Formula	Symmetry	Theory	Result
Ir3Se8	R-3, rhombohedral	r2SCAN	C* (CIE L*C*h) 2; color coordinate L* 72.7; CIELAB a* -2; CIE 1976 colour parameter b* 0.0; median-to-maximum ratio of the plasma frequencies along the three principal axes 1; solar absorptance of a flat surface 59 %
Fe2MnSi	Fm-3m	r2SCAN	C* (CIE L*C*h) 4; color coordinate L* 76; CIELAB a* 2; CIE 1976 colour parameter b* -4; smallest eigenvalue of the plasma frequency tensor 1.21 eV; median-to-maximum ratio of the plasma frequencies along the three principal axes 1
La4Re6O19	I23	r2SCAN	C* (CIE L*C*h) 19; color coordinate L* 43; CIELAB a* 17; CIE 1976 colour parameter b* -9; solar absorptance of a flat surface 77 %; daylight transmittance at a film thickness of 10 nm 81 %
CoGa2Y	Cmmm, orthorhombic	r2SCAN	C* (CIE L*C*h) 15; color coordinate L* 79; CIELAB a* -1; CIE 1976 colour parameter b* 15; smallest eigenvalue of the plasma frequency tensor 1.33 eV; median-to-maximum ratio of the plasma frequencies along the three principal axes 0.67